{"formula": "Na2HoMoO4(PO4)", "sg": "Ibca", "xc": "DFT (r2SCAN)", "mean Bader basin volume (Na) [Å³]": 9.8, "mean Bader basin volume (Ho) [Å³]": 12.2, "mean Bader basin volume (Mo) [Å³]": 11.2, "mean Bader basin volume (P) [Å³]": 2.7, "mean Bader basin volume (O) [Å³]": 17.2}
{"formula": "EuPb3", "sg": "Pm-3m", "xc": "DFT (r2SCAN)", "mean Bader basin volume (Eu) [Å³]": 21.8, "mean Bader basin volume (Pb) [Å³]": 32.7}
{"formula": "Er2B2O5Cl2", "sg": "Pbam", "xc": "DFT (r2SCAN)", "mean Bader basin volume (Er) [Å³]": 13.2, "mean Bader basin volume (B) [Å³]": 1.7, "mean Bader basin volume (O) [Å³]": 16.7, "mean Bader basin volume (Cl) [Å³]": 34.2}
{"formula": "Sc8CP3S3", "sg": "R-3m", "xc": "DFT (r2SCAN)", "mean Bader basin volume (Sc) [Å³]": 12.3, "mean Bader basin volume (C) [Å³]": 18.9, "mean Bader basin volume (P) [Å³]": 28.2, "mean Bader basin volume (S) [Å³]": 26.3}
{"formula": "TiNb5", "sg": "Cmmm", "xc": "DFT (r2SCAN)", "mean Bader basin volume (Ti) [Å³]": 12.3, "mean Bader basin volume (Nb) [Å³]": 19.0}
{"formula": "Cu2O", "sg": "Imma", "xc": "DFT (r2SCAN)", "mean Bader basin volume (Cu) [Å³]": 14.3, "mean Bader basin volume (O) [Å³]": 10.5}
{"formula": "LaMgCu2Ga2", "sg": "P-3m1", "xc": "DFT (r2SCAN)", "mean Bader basin volume (La) [Å³]": 24.0, "mean Bader basin volume (Mg) [Å³]": 5.8, "mean Bader basin volume (Cu) [Å³]": 19.6, "mean Bader basin volume (Ga) [Å³]": 22.0}
{"formula": "Na2HfSe2S", "sg": "C2/m", "xc": "DFT (r2SCAN)", "mean Bader basin volume (Na) [Å³]": 9.3, "mean Bader basin volume (Hf) [Å³]": 13.0, "mean Bader basin volume (Se) [Å³]": 35.8, "mean Bader basin volume (S) [Å³]": 32.5}
{"formula": "SrNiSn3", "sg": "Pmn21", "xc": "DFT (r2SCAN)", "mean Bader basin volume (Sr) [Å³]": 19.2, "mean Bader basin volume (Ni) [Å³]": 17.2, "mean Bader basin volume (Sn) [Å³]": 29.1}
{"formula": "Ho4FeGa12", "sg": "Im-3m", "xc": "DFT (r2SCAN)", "mean Bader basin volume (Ho) [Å³]": 16.1, "mean Bader basin volume (Fe) [Å³]": 14.6, "mean Bader basin volume (Ga) [Å³]": 19.0}
{"formula": "Mg2HfRh3", "sg": "P4/mmm", "xc": "DFT (r2SCAN)", "mean Bader basin volume (Mg) [Å³]": 5.3, "mean Bader basin volume (Hf) [Å³]": 12.4, "mean Bader basin volume (Rh) [Å³]": 23.6}
{"formula": "BaCa2LaAu", "sg": "P4/mmm", "xc": "DFT (r2SCAN)", "mean Bader basin volume (Ba) [Å³]": 45.1, "mean Bader basin volume (Ca) [Å³]": 22.9, "mean Bader basin volume (La) [Å³]": 54.6, "mean Bader basin volume (Au) [Å³]": 62.4}
{"formula": "Ba3Au3P2", "sg": "Cmcm", "xc": "r²SCAN+rVV10", "mean Bader basin volume (Ba) [Å³]": 26.9, "mean Bader basin volume (Au) [Å³]": 30.6, "mean Bader basin volume (P) [Å³]": 27.4}
{"formula": "Sr4(CN2)N2", "sg": "Pnma", "xc": "DFT (r2SCAN)", "mean Bader basin volume (Sr) [Å³]": 19.4, "mean Bader basin volume (C) [Å³]": 7.1, "mean Bader basin volume (N) [Å³]": 21.0}
{"formula": "Y3AuC", "sg": "Pnma", "xc": "DFT (r2SCAN)", "mean Bader basin volume (Y) [Å³]": 17.9, "mean Bader basin volume (Au) [Å³]": 39.2, "mean Bader basin volume (C) [Å³]": 20.9}
{"formula": "Ca3Ag4Zn2", "sg": "C2/m", "xc": "DFT (r2SCAN)", "mean Bader basin volume (Ca) [Å³]": 14.9, "mean Bader basin volume (Ag) [Å³]": 29.0, "mean Bader basin volume (Zn) [Å³]": 21.7}
{"formula": "Sr13Si14O", "sg": "C2/m", "xc": "DFT (r2SCAN)", "mean Bader basin volume (Sr) [Å³]": 20.8, "mean Bader basin volume (Si) [Å³]": 32.1, "mean Bader basin volume (O) [Å³]": 16.2}
{"formula": "C13H10CrO5S", "sg": "P-1", "xc": "r²SCAN+rVV10", "mean Bader basin volume (Cr) [Å³]": 8.2, "mean Bader basin volume (H) [Å³]": 6.3, "mean Bader basin volume (C) [Å³]": 10.6, "mean Bader basin volume (O) [Å³]": 18.3, "mean Bader basin volume (S) [Å³]": 20.7}
{"formula": "Ba3ScAs3", "sg": "P21/c", "xc": "r²SCAN+rVV10", "mean Bader basin volume (Ba) [Å³]": 30.7, "mean Bader basin volume (Sc) [Å³]": 12.5, "mean Bader basin volume (As) [Å³]": 46.2}
{"formula": "Fe6AlB2", "sg": "Immm", "xc": "DFT (r2SCAN)", "mean Bader basin volume (Fe) [Å³]": 11.6, "mean Bader basin volume (Al) [Å³]": 6.2, "mean Bader basin volume (B) [Å³]": 8.5}
{"formula": "Cs2NbTeS2", "sg": "C2/m", "xc": "r²SCAN+rVV10", "mean Bader basin volume (Cs) [Å³]": 40.4, "mean Bader basin volume (Nb) [Å³]": 16.6, "mean Bader basin volume (Te) [Å³]": 56.6, "mean Bader basin volume (S) [Å³]": 37.6}
{"formula": "Hf2VFe5B2", "sg": "P4/mbm", "xc": "DFT (r2SCAN)", "mean Bader basin volume (Hf) [Å³]": 11.8, "mean Bader basin volume (V) [Å³]": 10.0, "mean Bader basin volume (Fe) [Å³]": 12.2, "mean Bader basin volume (B) [Å³]": 8.5}
{"formula": "LaCu2Au", "sg": "Cmcm", "xc": "DFT (r2SCAN)", "mean Bader basin volume (La) [Å³]": 21.0, "mean Bader basin volume (Cu) [Å³]": 16.0, "mean Bader basin volume (Au) [Å³]": 24.1}
{"formula": "YPt5Si", "sg": "P4/mmm", "xc": "DFT (r2SCAN)", "mean Bader basin volume (Y) [Å³]": 12.1, "mean Bader basin volume (Pt) [Å³]": 19.1, "mean Bader basin volume (Si) [Å³]": 7.8}